Simulation summary

Calculations on the band of the scissor of SiH2 bonded to Cl and Sn (one mode per cell) at the reacting site after the step SiH2Cl2(g) → SiH2Cl* + Cl* (at the two atoms of one dimer (bare Si and bare Sn)) on Si(001)-2×1 with all other surface sites capped by H (2.4 nm² surface cell) with DFT (PBEsol) (remark: the product may have lower forms) yield a band position (harmonic approximation) of 878 1/cm.

Calculations on an O atom (bonded to 2 In and 2 Ga; to 2 In and 1 Ga without the defect; 2.92 Å from the defect) at interstitial H (charge -1; as H on metal; nearest metals In at 1.8 Å, Ga at 2.7 Å, Zn at 2.9 Å, Ga at 2.9 Å and In at 2.9 Å) in amorphous InGaZnO4 (cooled at 3 K/ps) with HSE06 on r²SCAN geometries (remark: such values missed their lab check; a learned potential made the glass; usually not the lowest form at this charge; includes a lasting rearrangement of the glass) yield a ¹⁷O QCC (C_Q) of -3.84 MHz.

With HSE06 on r²SCAN+rVV10 geometries, we obtain for wurtzite Al0.67Sc0.33N with 6.25% Be on the cation sublattice compensated by V_N on 2.08% of N sites (zero stress, single Al29Sc16Be3N47 SQS, homogeneous polarization switching via the nonpolar h-BN-like phase) (remark: not checked against measurements) an energy barrier for polarization reversal of 101.4 meV per formula unit.

With ωB97X-D3(BJ), we obtain for gaseous SiOI (name: iodooxosilicon) a r(Si-O) of 1.518 Å, a r(Si-I) of 2.440 Å and a θ(I–Si–O) of 125 °.

With TASK on r²SCAN geometries, we obtain for heavily doped InP (F-43m) with 3.12% substitution of In by C ([C] = 6.1×10²⁰ cm⁻³) (periodic array of neutral dopants, at the undoped r2SCAN+rVV10 lattice, site symmetry 3m, no spin-orbit coupling) (remark: not checked against measurements; another form is close in energy, and other methods may prefer it; other states lie between the host-like edges) a calculated doping-induced band gap change between the host-like band edges of -0.442 eV.

Calculations on the gas-phase dissociation TaO(NH2)3 → TaO(NH2)2 + NH2 with r²SCAN-D4//ωB97X-D3(BJ) (remark: not checked against measurements) yield a bond cleavage energy at 0 K of 4.30 eV.

Calculations on BaAg5 in P6/mmm (monocrystalline with (0001) top facet, current flow in the plane of that facet and normal to [11-20], zero surface specularity) with r²SCAN + a Boltzmann size-effect model (remark: not checked against measurements; its bulk resistivity comes from a calculation that missed its lab check) yield a line resistivity at 295 K (5 nm CD, aspect ratio 1) of 90.1 μΩ cm, a line resistivity at 295 K (10 nm CD, aspect ratio 1) of 63.1 μΩ cm and a line resistivity at 295 K (20 nm CD, aspect ratio 1) of 49.7 μΩ cm.

With LAK + Boltzmann transport with a constant mean free path, we obtain for YAg2 in I4/mmm (r2SCAN structure) (remark: the same calculation in r2SCAN missed its lab check) an apparent carrier concentration from the magnitude of the mean Hall coefficient at 295 K of 11.6 ×10²² cm⁻³ and a 295 K Hall mobility per nm of MFP of 0.321 cm2/V·s.

Calculations on Si_As at the ISF on the (111) plane in GaAs in F-43m (net charge -1 e) with PBEsol on rescaled r²SCAN geometries (VASP) (remark: not checked against measurements; uncertain by about 0.005 eV from the potential step across the fault) yield a dopant segregation energy at the site closest to the fault plane, taken from the side of the polar fault with the lower dopant energy, negative values meaning segregation is favored of 0.025 eV and a dopant segregation energy at the most favorable site near the fault, taken from the side of the polar fault with the lower dopant energy, negative values meaning segregation is favored of 0.008 eV.

With r²SCAN ΔSCF on r²SCAN+rVV10 geometries, we obtain for a surface Al atom (bonded to 3 N, and to Br of the adsorbate; 0.1 Å below the adsorbate-free surface's top heavy atom) beside intact adsorbed HBr on bare AlN(10-10) (coverage 1.08 per nm²) (remark: its lab check passed, but had no case like this; its calibration, in a metal, may not carry over; at best metastable, as a reacted form is lower) a BE(Al 2p3/2) relative to E_vac of the surface prior to adsorption (single-line experimental calibration) of 78.20 eV.

With r²SCAN-D4//ωB97X-D3(BJ), we obtain for the gas-phase ion-pair formation e⁻ + SbEt → Sb⁻ + C2H5⁺ + e⁻ (remark: not checked against measurements) a 0 K thermochemical threshold energy of 9.01 eV.

With r2SCAN meta-GGA, we obtain for wz-GaN with Sc on 33.3% of all cation sites, ordered into alternate cation layers along c (Ga32Sc16N48 supercell, cell relaxed to zero stress, no domain walls) (remark: not checked against measurements) a stress-form piezoelectric constant (e33) of 1.22 C/m2, a stress-form piezoelectric constant (e31) of -0.40 C/m2, a stress-form piezoelectric constant (e15) of -0.28 C/m2 and a clamped-film piezoelectric coefficient e31,f of -0.94 C/m2.